Simulation summary

## amorphous HfO2 with 6.7 OH/nm², reaction O-H* + AlMe2(OiPr) → O-AlMe2* + iPrOH (AlMe2(OiPr) = isopropoxodimethylaluminium), lateral cell area 1.19 nm², under 10 Pa of gas
transition-state theory on HSE06-D3(BJ)//r2SCAN+rVV10 results
remark: r2SCAN+rVV10 missed its lab check on sticking probabilities; includes a rearrangement of the surface; one patch of a glass that a learned potential made
log10 of the site-normalised net rate (s⁻¹) at 150 °C, parallel reactions not considered: 4.4
log10 of the site-normalised net rate (s⁻¹) at 250 °C, parallel reactions not considered: 4.3
log10 of the site-normalised net rate (s⁻¹) at 350 °C, parallel reactions not considered: 4.3
log10 of the site-normalised net rate (s⁻¹) at 450 °C, parallel reactions not considered: 4.3

## amorphous Ta2O5 with 4.7 OH per nm², reaction O-H* + Ru(PhEt)(Et-chd) → O-Ru(PhEt)(Et-chd·H)* (Ru(PhEt)(Et-chd) = (1-ethyl-1,4-cyclohexadiene)(ethylbenzene)ruthenium), 1.27 nm² cell, gas at 10 Pa
transition-state theory on HSE06-D3(BJ)//r2SCAN+rVV10 results
remark: r2SCAN+rVV10 missed its lab check on sticking probabilities; a lower path may exist; a structure isn't fully relaxed; one patch of a glass that a learned potential made; the path runs on past a lower product; the product can fall back, so it assumes a further step that takes 1 s; the slab has a lower form; with estimated vibrations
log10 of the site-normalised net rate (s⁻¹) at 150 °C, parallel reactions not considered: -8.6
log10 of the site-normalised net rate (s⁻¹) at 250 °C, parallel reactions not considered: -7.3
log10 of the site-normalised net rate (s⁻¹) at 350 °C, parallel reactions not considered: -8.0
log10 of the site-normalised net rate (s⁻¹) at 450 °C, parallel reactions not considered: -9.0

## amorphous SiO2 with 4.1 OH/nm², reaction O-H* + MoO2Cl2 → O-MoO2Cl* + HCl at a full inhibitor layer of (3-aminopropyl)triethoxysilane (bound by APTES + H* → SiC7H18NO2* + C2H6O; 1.4 per nm²), lateral cell area 1.45 nm², under 10 Pa of gas
transition-state theory on rev-vdW-DF2//r2SCAN+rVV10 results
remark: not checked against measurements; an unconfirmed saddle; one patch of a glass that a learned potential made; the separated products may be too high; the slab has a lower form; with estimated vibrations
log10 of the site-normalised net rate (s⁻¹) at 250 °C, parallel reactions not considered: -4.6
log10 of the site-normalised net rate (s⁻¹) at 400 °C, parallel reactions not considered: -3.8
log10 of the site-normalised net rate (s⁻¹) at 550 °C, parallel reactions not considered: -3.3

## amorphous Si3N4 film surface with NH2 and NH site densities of 4.3 and 4.3 nm⁻², respectively, reaction N-H* + SiHCl3 → N-SiHCl2* + HCl, lateral cell area 1.16 nm², under 10 Pa of gas
transition-state theory on r2SCAN+rVV10 results
remark: this method missed its lab check on sticking probabilities; includes a surface proton's move; its edge-sharing tetrahedra may be unusually reactive; one patch of a glass that a learned potential made; the adsorbed by-product has given its proton to another atom; the slab has a lower form
log10 of the site-normalised net rate (s⁻¹) at 150 °C, parallel reactions not considered: 3.3
log10 of the site-normalised net rate (s⁻¹) at 250 °C, parallel reactions not considered: 2.5
log10 of the site-normalised net rate (s⁻¹) at 350 °C, parallel reactions not considered: 1.9
log10 of the site-normalised net rate (s⁻¹) at 450 °C, parallel reactions not considered: 1.5

## amorphous Al2O3 with 7.2 OH/nm², reaction SiCl4 → SiCl3* + Cl*, lateral cell area 1.11 nm², under 10 Pa of gas
transition-state theory on r2SCAN+rVV10 results
remark: this method missed its lab check on sticking probabilities; a higher saddle may lie on the way; a product has no bond to the surface, and might desorb; includes a surface proton's move; one patch of a glass that a learned potential made; other bonds change too; the product can fall back, so it assumes a further step that takes 1 s; the slab has a lower form; with estimated vibrations
log10 of the site-normalised net rate (s⁻¹) at 150 °C, parallel reactions not considered: 0.2
log10 of the site-normalised net rate (s⁻¹) at 250 °C, parallel reactions not considered: -2.4
log10 of the site-normalised net rate (s⁻¹) at 350 °C, parallel reactions not considered: -4.2
log10 of the site-normalised net rate (s⁻¹) at 450 °C, parallel reactions not considered: -5.4

## bare W(110), reaction IiPr → C9H15N2* + H* (by C-H scission; IiPr = 1,3-diisopropylimidazol-2-ylidene), 1.13 nm² cell, gas at 10 Pa
transition-state theory on rev-vdW-DF2//r2SCAN+rVV10 results
remark: this method missed its lab check on sticking probabilities; assumes that the H is carried off
log10 of the site-normalised net rate (s⁻¹) at 150 °C, parallel reactions not considered: 4.3
log10 of the site-normalised net rate (s⁻¹) at 250 °C, parallel reactions not considered: 4.3
log10 of the site-normalised net rate (s⁻¹) at 350 °C, parallel reactions not considered: 4.2
log10 of the site-normalised net rate (s⁻¹) at 450 °C, parallel reactions not considered: 4.2

## H/Si(100)-(2×1) at one H per dimer atom, reaction Si-H* + SiH3Cl → Si-SiH3* + HCl, lateral cell area 1.18 nm², under 10 Pa of gas
transition-state theory on rev-vdW-DF2//r2SCAN+rVV10 results
remark: this method missed its lab check on sticking probabilities; with estimated vibrations
log10 of the site-normalised net rate (s⁻¹) at 150 °C, parallel reactions not considered: -15.9
log10 of the site-normalised net rate (s⁻¹) at 250 °C, parallel reactions not considered: -12.6
log10 of the site-normalised net rate (s⁻¹) at 350 °C, parallel reactions not considered: -10.3
log10 of the site-normalised net rate (s⁻¹) at 450 °C, parallel reactions not considered: -8.6

## bare Ru(0001), reaction Ru(chd)(CO)3 → Ru(chd)(CO)3* (between the inhibitors; Ru(chd)(CO)3 = tricarbonyl(1,3-cyclohexadiene)ruthenium) at a full inhibitor layer of trimethoxy(propyl)silane (bound by Si(nPr)(OMe)3 → SiC6H15O3* + ½ H2; 1.9 per nm²), 1.57 nm² cell, gas at 10 Pa
transition-state theory on r2SCAN+rVV10 results
remark: not checked against measurements; from a constrained structure, not a true saddle; the inhibitors move aside, over an unknown barrier; the top may be a constrained point on the way into the layer; with estimated vibrations
log10 of the site-normalised net rate (s⁻¹) at 150 °C, parallel reactions not considered: -10.4
log10 of the site-normalised net rate (s⁻¹) at 250 °C, parallel reactions not considered: -8.8
log10 of the site-normalised net rate (s⁻¹) at 350 °C, parallel reactions not considered: -7.7

## amorphous MoO3 with 4.1 OH per nm² (a model of molybdenum's native oxide), reaction O-H* + Si(nPr)(OMe)3 → O-Si(nPr)(OMe)2* + MeOH (Si(nPr)(OMe)3 = trimethoxy(propyl)silane), 1.46 nm² cell, gas at 10 Pa
transition-state theory on rev-vdW-DF2//r2SCAN+rVV10 results
remark: this method missed its lab check on sticking probabilities; a lower path may exist; one patch of a glass that a learned potential made
log10 of the site-normalised net rate (s⁻¹) at 150 °C, parallel reactions not considered: -5.4
log10 of the site-normalised net rate (s⁻¹) at 250 °C, parallel reactions not considered: -5.1
log10 of the site-normalised net rate (s⁻¹) at 350 °C, parallel reactions not considered: -4.9
log10 of the site-normalised net rate (s⁻¹) at 450 °C, parallel reactions not considered: -4.7

## clean (0001) facet of Co, reaction [C2H3O2]* + MoCl5 → Cl* + [C2H3O2]MoCl4* at a full inhibitor layer of acetic acid (bound by AcOH → C2H3O2* + ½ H2; 6.8 per nm²), less one molecule per cell,, lateral cell area 1.47 nm², under 10 Pa of gas
transition-state theory on optB88-vdW//r2SCAN+rVV10 results
remark: not checked against measurements; from a constrained structure, not a true saddle; the adsorbed precursor is ionized, so this holds only at about one per cell; the product can fall back, so it assumes a further step that takes 1 s; the rate leaves out the wait in a deeper state, so may be far too fast; the top may be a constrained point on the way into the layer; with estimated vibrations
log10 of the site-normalised net rate (s⁻¹) at 250 °C, parallel reactions not considered: 4.0
log10 of the site-normalised net rate (s⁻¹) at 400 °C, parallel reactions not considered: 2.3
log10 of the site-normalised net rate (s⁻¹) at 550 °C, parallel reactions not considered: -0.6

## clean (110) facet of Mo, reaction iPrOH → OiPr* + H* (by O-H scission; iPrOH = isopropanol), lateral cell area 1.12 nm², under 10 Pa of gas
transition-state theory on rev-vdW-DF2//r2SCAN+rVV10 results
remark: this method missed its lab check on sticking probabilities
log10 of the site-normalised net rate (s⁻¹) at 150 °C, parallel reactions not considered: 4.5
log10 of the site-normalised net rate (s⁻¹) at 250 °C, parallel reactions not considered: 4.5
log10 of the site-normalised net rate (s⁻¹) at 350 °C, parallel reactions not considered: 4.4
log10 of the site-normalised net rate (s⁻¹) at 450 °C, parallel reactions not considered: 4.4

## amorphous TiO2 with 4.1 OH per nm², reaction O-[C4H12NSi]* + Ru(EtCp)2 → O-Ru(EtCp)* + [C4H12NSi]EtCp* (Ru(EtCp)2 = bis(ethylcyclopentadienyl)ruthenium) at a full inhibitor layer of bis(dimethylamino)dimethylsilane (bound by SiMe2(NMe2)2 + H* → SiC4H12N* + C2H7N; 2.0 per nm²), 1.46 nm² cell, gas at 10 Pa
transition-state theory on HSE06-D3(BJ)//r2SCAN+rVV10 results
remark: not checked against measurements; one patch of a glass that a learned potential made; the product can fall back, so it assumes a further step that takes 1 s; with estimated vibrations
log10 of the site-normalised net rate (s⁻¹) at 150 °C, parallel reactions not considered: -37.8
log10 of the site-normalised net rate (s⁻¹) at 250 °C, parallel reactions not considered: -33.4
log10 of the site-normalised net rate (s⁻¹) at 350 °C, parallel reactions not considered: -30.4

## amorphous WO3 with 4.1 OH per nm² (a model of tungsten's native oxide), reaction O-[C3H9Si]* + MoO2Cl2 → O-MoOCl2(O[C3H9Si])* at a full inhibitor layer of (dimethylamino)trimethylsilane (bound by SiMe3(NMe2) + H* → SiC3H9* + C2H7N; 2.7 per nm²), 1.46 nm² cell, gas at 10 Pa
transition-state theory on r2SCAN+rVV10 results
remark: not checked against measurements; one patch of a glass that a learned potential made; the product can fall back, so it assumes a further step that takes 1 s; with estimated vibrations
log10 of the site-normalised net rate (s⁻¹) at 250 °C, parallel reactions not considered: -15.2
log10 of the site-normalised net rate (s⁻¹) at 400 °C, parallel reactions not considered: -13.1
log10 of the site-normalised net rate (s⁻¹) at 550 °C, parallel reactions not considered: -13.2

## clean (111) facet of Cu, reaction [C6H13S]* + HfCp(NMe2)3 → NMe2* + [C6H13S]Hf(C5H5)(NMe2)2 (HfCp(NMe2)3 = (cyclopentadienyl)tris(dimethylamido)hafnium) at a full inhibitor layer of hexanethiol (bound by HexSH → C6H13S* + ½ H2; 6.1 per nm²), lateral cell area 1.48 nm², under 10 Pa of gas
transition-state theory on r2SCAN+rVV10 results
remark: not checked against measurements; a structure isn't fully relaxed; a surface atom is drawn up, over an unknown barrier; from a constrained structure, not a true saddle; the final products' energy is unknown; with estimated vibrations
log10 of the site-normalised net rate (s⁻¹) at 150 °C, parallel reactions not considered: -43.5
log10 of the site-normalised net rate (s⁻¹) at 250 °C, parallel reactions not considered: -35.7
log10 of the site-normalised net rate (s⁻¹) at 350 °C, parallel reactions not considered: -30.3

## Cu native-oxide surrogate, Cu2O(100) with 5.6 bridging OH per square nanometer, reaction [C4H9S]* + Ru(EtCp)2 → EtCp* + [C4H9S]Ru(EtCp) (Ru(EtCp)2 = bis(ethylcyclopentadienyl)ruthenium) at a full inhibitor layer of butanethiol (bound by BuSH + OH* → C4H9S* + H2O; 5.6 per nm²), less one molecule per cell,, lateral cell area 1.43 nm², under 10 Pa of gas
transition-state theory on rev-vdW-DF2//r2SCAN+rVV10 results
remark: not checked against measurements; a structure isn't fully relaxed; a surface atom is drawn up, over an unknown barrier; from a constrained structure, not a true saddle; the final products' energy is unknown; with estimated vibrations
log10 of the site-normalised net rate (s⁻¹) at 150 °C, parallel reactions not considered: -54.4
log10 of the site-normalised net rate (s⁻¹) at 250 °C, parallel reactions not considered: -44.1
log10 of the site-normalised net rate (s⁻¹) at 350 °C, parallel reactions not considered: -37.0

## bare TiN(100), reaction Hf(NMe2)4 → C8H23HfN4* + H* (by C-H scission, on the surface's metal atoms; Hf(NMe2)4 = tetrakis(dimethylamido)hafnium) at a full inhibitor layer of acetic acid (bound by AcOH → C2H3O2* + ½ H2; 5.6 per nm²), 1.78 nm² cell, gas at 10 Pa
transition-state theory on r2SCAN+rVV10 results
remark: not checked against measurements; from a constrained structure, not a true saddle; its electronic state is in doubt; the final products' energy is unknown; with estimated vibrations
log10 of the site-normalised net rate (s⁻¹) at 150 °C, parallel reactions not considered: -37.1
log10 of the site-normalised net rate (s⁻¹) at 250 °C, parallel reactions not considered: -31.4
log10 of the site-normalised net rate (s⁻¹) at 350 °C, parallel reactions not considered: -27.6

## bare C54-TiSi2(001), reaction MoO2Cl2 → MoO2Cl* + Cl* at a full inhibitor layer of (dimethylamino)trimethylsilane (bound by SiMe3(NMe2) → SiC3H9* + C2H6N*; 1.3 per nm²), less one molecule per cell,, 1.57 nm² cell, gas at 10 Pa
transition-state theory on r2SCAN+rVV10 results
remark: not checked against measurements; the product can fall back, so it assumes a further step that takes 1 s; the slab has a lower form; with estimated vibrations
log10 of the site-normalised net rate (s⁻¹) at 250 °C, parallel reactions not considered: -3.7
log10 of the site-normalised net rate (s⁻¹) at 400 °C, parallel reactions not considered: -2.9
log10 of the site-normalised net rate (s⁻¹) at 550 °C, parallel reactions not considered: -2.4

## AlN(0001) slab in which three of every four top aluminum atoms carry NH2 and the fourth carries NH3, reaction N-H* + SiMe3(NMe2) → N-SiMe3* + HNMe2 (SiMe3(NMe2) = (dimethylamino)trimethylsilane), lateral cell area 1.00 nm², under 10 Pa of gas
transition-state theory on HSE06-D3(BJ)//r2SCAN+rVV10 results
remark: r2SCAN+rVV10 missed its lab check on sticking probabilities; a lower path may exist; the polar slab has an unscreened field
log10 of the site-normalised net rate (s⁻¹) at 150 °C, parallel reactions not considered: -30.0
log10 of the site-normalised net rate (s⁻¹) at 250 °C, parallel reactions not considered: -24.9
log10 of the site-normalised net rate (s⁻¹) at 350 °C, parallel reactions not considered: -21.4
log10 of the site-normalised net rate (s⁻¹) at 450 °C, parallel reactions not considered: -18.9

## clean (111) facet of Pt, reaction MoCl5 → MoCl4* + Cl* at a full inhibitor layer of acetic acid (bound by AcOH → C2H3O2* + ½ H2; 7.2 per nm²), less one molecule per cell,, lateral cell area 1.67 nm², under 10 Pa of gas
transition-state theory on optB88-vdW//r2SCAN+rVV10 results
remark: not checked against measurements; each molecule is taken to wait as the bound ion; the adsorbed precursor is ionized, so this holds only at about one per cell; the inhibitors move aside, over an unknown barrier; the product can fall back, so it assumes a further step that takes 1 s; with estimated vibrations
log10 of the site-normalised net rate (s⁻¹) at 250 °C, parallel reactions not considered: -16.6
log10 of the site-normalised net rate (s⁻¹) at 400 °C, parallel reactions not considered: -15.8
log10 of the site-normalised net rate (s⁻¹) at 550 °C, parallel reactions not considered: -15.3